low-density amorphous structure of InGaZnO₄ at 4.75 grams per cubic centimetre, H atom (neighbours Ga at 1.62 Å (which has 3 O), In at 1.91 Å (4 O); nearest O at 2.76 and 2.76 Å) at an O vacancy holding one H (charge -1; as H on metal; the missing O was bonded to 2 In and 1 Ga; nearest metals Ga at 1.7 Å, In at 1.9 Å, Ga at 3.3 Å, Zn at 3.6 Å and In at 3.7 Å) | r²SCAN (remark: such values missed their lab check, which had only other elements; a learned potential made the glass; it may ionize in a larger cell; metals trap two of the electrons, and in HSE06 such forms are almost never as stable as charge +1) | C_Q(²H) 0.098 MHz | electric-field-gradient (EFG) asymmetry η 0.07
charge-compensated Ga-doped tetragonal ZrO₂ (P42/nmc) with Ga on 6.25% of cation sites and vacancies on 1.56% of O sites, fully relaxed, single Zr₃₀Ga₂O₆₃ SQS | r2SCAN+rVV10 | mean atomic charge of Ga from Bader analysis 1.99 e | mean atomic charge of Zr from Bader analysis 2.69 e | mean atomic charge of O from Bader analysis -1.35 e
diamond cubic elemental silicon, point defect Reᵢ, charge 0, spin 1/2, about D2 symmetry, nucleus: Si with 4 Si at 2.35 to 2.36 Å, 4.5 Å from the atom with the most spin, mean of 4 alike, the higher in isotropic coupling's size of 2 such | HSE06 (remark: sensitive to the k-mesh; the isotropic part lacks core polarization) | ²⁹Si Fermi contact term -23.9 MHz | ²⁹Si dipolar hyperfine coupling T (A∥ = a_iso + 2T) -0.70 MHz
a-SiO₂ with a surface OH coverage of 4.1 per nm², (2,4-dimethylpentadienyl)(ethylcyclopentadienyl)ruthenium adsorbed, slab cell with a surface area of 1.45 nm² | transition-state theory on optB88-vdW//r2SCAN+rVV10 (remark: not checked against measurements; one patch of a glass that a learned potential made; the slab has a lower form) | Arrhenius activation energy of molecular desorption at 250 °C 1.30 eV | 150 °C rate constant for desorption as the intact molecule, as log10(k/s⁻¹) 2.7 | 250 °C rate constant for desorption as the intact molecule, as log10(k/s⁻¹) 5.7 | 350 °C rate constant for desorption as the intact molecule, as log10(k/s⁻¹) 7.7 | 450 °C rate constant for desorption as the intact molecule, as log10(k/s⁻¹) 9.1
Al at the Σ5 symmetric tilt grain boundary on the (210) plane with [001] tilt axis in fcc Ir, one solute per 0.83 nm² of boundary area | r²SCAN (remark: not checked against measurements; the fracture surfaces are metastable) | solute segregation energy at the fracture surface, lowest-energy site of both surfaces, relative to a substitutional site in bulk Ir (negative means attraction to the surface) -0.98 eV
protolytic elimination of HBr from NbBr₅ + HCOOH to form Nb(HCOO)Br₄ in the gas phase | transition-state theory with Eckart tunneling on PW6B95-D3(BJ)//ωB97X-D3(BJ) (remark: the same calculation in ωB97M-V missed its lab check on rates) | base-10 logarithm of the limiting high-pressure rate constant k∞ in cm³ molecule⁻¹ s⁻¹ at 100 °C -15.4 | base-10 logarithm of the limiting high-pressure rate constant k∞ in cm³ molecule⁻¹ s⁻¹ at 200 °C -15.1 | base-10 logarithm of the limiting high-pressure rate constant k∞ in cm³ molecule⁻¹ s⁻¹ at 300 °C -14.9 | base-10 logarithm of the limiting high-pressure rate constant k∞ in cm³ molecule⁻¹ s⁻¹ at 400 °C -14.7
clean surface of amorphous HfO₂, reaction Hf(acac)4* + 4 H* (on O) → Hf vacancy holding 4 H + Hf(acac)4(g) at a top Hf atom (originally bonded to 5 O), A = 1.19 nm² per surface cell | ωB97M-V//r2SCAN+rVV10 (remark: not checked against measurements; a state may be metastable; crowded by its periodic images; one patch of a glass that a learned potential made) | desorption energy of the etching product 3.13 eV
aqueous conversion of [YCl2(OH)(H2O)4] (pentagonal bipyramidal, singlet) to [YCl2(OH)(H2O)3] (octahedral, singlet), H₂O(l) used to balance the equation | r2SCAN-D4/SMD//B3LYP-D4 with no outer waters (remark: not checked against measurements) | standard-state Gibbs free energy change (25 °C) -0.4 kJ mol⁻¹
SrAu₃Ge in P4/nmm, relaxed using the r2SCAN functional | HSE06 | vF (Fermi-surface average) 8.88 ×10⁵ m/s
cyclo[CH2CH2CH2CHCHCH] adsorbed on Mo/N-terminated β-Mo2N(001) | rev-vdW-DF2 | shortest C–Mo bond length between adsorbate and surface 2.24 Å | shortest H–Mo bond length between adsorbate and surface 2.03 Å | longest C–H bond in the adsorbed species 1.16 Å | longest intra-adsorbate C-C bond length 1.53 Å
isolated neutral P–In diatomic system, lowest-energy electronic solution found, vs. two non-interacting atoms | scalar-relativistic MP2 (remark: not checked against measurements) | potential energy of interaction with the atoms 0.6 Å apart 796.0 eV | potential energy of interaction with the atoms 0.7 Å apart 487.1 eV | potential energy of interaction with the atoms 0.8 Å apart 292.7 eV | potential energy of interaction with the atoms 0.9 Å apart 177.6 eV | potential energy of interaction with the atoms 1 Å apart 110.7 eV | potential energy of interaction with the atoms 1.1 Å apart 70.85 eV
Sc-doped wurtzite AlN with Sc on 8.33% of cation sites, unstressed single-domain crystal, disorder represented by a single Al₄₄Sc₄N₄₈ quasirandom cell | r2SCAN+rVV10 | 33 component of the piezoelectric stress tensor e 1.75 C/m2 | 31 component of the piezoelectric stress tensor e -0.64 C/m2 | 15 component of the piezoelectric stress tensor e -0.30 C/m2 | effective thin-film piezoelectric coefficient e31,f -1.27 C/m2
Mo(100) with one Mo atom 3.0 Å below the surface replaced by As | rev-vdW-DF2 (remark: this method missed its lab check on pure metals) | formation energy of substitutional As at the Mo site relative to AsH₃(g) − 3/2 H₂(g) and Mo(s) -0.60 eV | segregation energy ΔE_seg referenced to a like site 4.6 Å beneath the surface (negative values favour this site) -0.52 eV
(111)-cut slab of cubic ZrO₂ (P4̄3m) with 5 cationic layers and vacuum on both sides, both faces clean, not allowed to lower its symmetry | r2SCAN+rVV10 (remark: not checked against measurements; keeps its phase only while its symmetry is held) | mean cation–O bond length for 3-coordinate O on the lower-vacuum-level side 2.23 Å | mean net Bader charge of O with 3 nearest-neighbor cations at the face with the lower E_vac -1.34 e | mean cation–O bond length for 4-coordinate O on the lower-vacuum-level side 2.20 Å | mean net Bader charge of O with 4 nearest-neighbor cations at the face with the lower E_vac -1.35 e
the reaction CH2N* → CH2* + N* on Ru(10-11) | r2SCAN+rVV10//rev-vdW-DF2 (remark: not checked against measurements) | ΔE of reaction with adsorbates at infinite separation -0.62 eV
hydrogenated amorphous SiC with 42 atomic percent hydrogen (simulated as Si₄₀C₄₄H₆₀), reaction Si-H + HCl → Si-Cl + H2 of one molecule with one Si-H bond, for one representative 1.48 Å bond, attacked Si with Si–H 1.48 Å and Si–C 1.85, 1.87 and 1.89 Å, leaving H bonded to 1 Si | PBE0-D3(BJ) on r2SCAN+rVV10 geometries (remark: not checked against measurements; the glass is a bond-switching model) | energy of the unreacted molecule adjacent to the bond vs. the isolated molecule and guest-free glass -0.01 eV
CaPtGe₂ in Immm, r²SCAN geometry, a < b < c setting | LAK | ballistic-limit conductance per cross-sectional area, current crossing the (001) plane 0.285 ×10¹⁵ S/m² | ballistic-limit conductance per cross-sectional area, current crossing the (100) plane 0.433 ×10¹⁵ S/m² | ballistic-limit conductance per cross-sectional area, current crossing the (010) plane 0.225 ×10¹⁵ S/m² | ballistic-limit conductance per cross-sectional area, current crossing the (110) plane 0.395 ×10¹⁵ S/m² | ballistic-limit conductance per cross-sectional area, current crossing the (101) plane 0.426 ×10¹⁵ S/m² | ballistic-limit conductance per cross-sectional area, current crossing the (011) plane 0.248 ×10¹⁵ S/m²
amorphous oxide with a metal composition of In:Ga:Zn = 3:1:2, Zn atom (bonded to 3 O; to 4 O without the defect; 1.58 Å from the defect) at an O vacancy (charge 0; the missing O was bonded to 3 In and 1 Zn; nearest metals Zn at 1.6 Å, In at 1.9 Å, In at 2.5 Å, In at 2.9 Å and In at 3.1 Å) | LAK on r2SCAN geometries (remark: such values missed their lab check; a learned potential made the glass; it may ionize in a larger cell) | ⁶⁷Zn NMR quadrupolar coupling parameter C_Q 22.6 MHz
otherwise hydrogen-covered silicon (001)-(2×1) surface with SB steps in the rebonded configuration, reaction SiH3CH3(g) → SiH2CH3* + H* (dissociative adsorption; SiH2CH3 goes to the Ge atom and H to the Si atom) at two neighbouring rebonded atoms at a step's foot (bare Si and bare Ge), lateral cell area of 4.73 nm² | HSE06-D3(BJ)//r2SCAN+rVV10 (remark: r2SCAN+rVV10 missed its lab check on barriers) | Ea (relative to the adsorbed state) 0.27 eV | saddle-point energy relative to the separated reactants -0.41 eV | backward reaction barrier 2.08 eV
amorphous In-Ga oxide (In:Ga = 2:1), O atom (neighbours Ga at 1.87 Å (which has 4 O), Ga at 1.88 Å (3 O), Ga at 2.10 Å (6 O); 2.67 Å from the defect) at an O vacancy (charge +1; the missing O was bonded to 2 In and 2 Ga; nearest metals Ga at 1.8 Å, In at 2.5 Å, Ga at 2.6 Å, In at 2.8 Å and Ga at 3.4 Å) | HSE06 on r2SCAN geometries (remark: not checked against measurements; a learned potential made the glass; it may ionize in a larger cell; this form is never the stable one in HSE06) | isotropic ¹⁷O hyperfine constant a_iso -85.0 MHz | smallest-magnitude principal value of the ¹⁷O hyperfine tensor -73.0 MHz | ¹⁷O hyperfine principal value (intermediate in magnitude) -74.0 MHz | largest-magnitude principal component of the oxygen-17 hyperfine interaction -109 MHz
gas-phase dissociative electron attachment e⁻ + ZrCl(OEt) → ZrCl + OEt⁻ | ωB97M-V//ωB97X-D3(BJ) (remark: not checked against measurements; a ground state's spin is unsure) | thermochemical threshold at 0 K 3.61 eV
clean W(110), reaction Mo(NtBu)2(NMe2)2 → Mo(NtBu)(NMe2)2* + NtBu* (Mo(NtBu)2(NMe2)2 = bis(tert-butylimido)bis(dimethylamido)molybdenum) at a full inhibitor layer of butylphosphonic acid (bound by BuPO3H2 → PC4H10O3* + ½ H2; 5.4 per nm²), less one molecule per cell,, slab cell with a surface area of 1.48 nm² | rev-vdW-DF2//r2SCAN+rVV10 (remark: not checked against measurements; a surface atom is drawn up, over an unknown barrier; the reference layer relaxed to a lower form; the top may be a constrained point on the way into the layer) | ETS − E(separated reactants) 9.05 eV | transition-state energy difference between the inhibited and uninhibited surfaces (inhibited − uninhibited, each at its best site) 13.51 eV
a-Ga-Zn-O (cation ratio Ga:Zn = 1:1), Zn atom (neighbours O at 1.92, 1.93 and 2.00 Å; H at 1.67 Å; nearest metal Zn at 2.69 Å; 1.67 Å from the defect) at interstitial H (charge 0; as H on metal; nearest metals Zn at 1.7 Å, Zn at 1.9 Å, Ga at 3.1 Å, Zn at 3.4 Å and Ga at 3.6 Å) | r²SCAN (remark: a learned potential made the glass; the structure isn't a minimum in HSE06; this form is never the stable one in HSE06) | s-orbital spin population in the atom's PAW sphere 0.008 electrons | p component of the local spin magnetization in the PAW sphere 0.030 electrons | nd↑ − nd↓ in the atom's PAW sphere 0.054 electrons
the gas-phase dissociative ionization e⁻ + SeOBr → SeO⁺ + Br + 2 e⁻ | B2GP-PLYP-D3(BJ)//ωB97X-D3(BJ) (remark: not checked against measurements) | thermochemical threshold at 0 K 11.57 eV